DFT results

crystal, symmetry, case, theory, longest center-to-vertex distance in the Mg coordination polyhedron [Å], relative change in the (100) interplanar spacing [%]
MgZnSi2O6, Cm, +0.5% biaxial strain in the (100) plane, PBEsol, 2.268, -0.712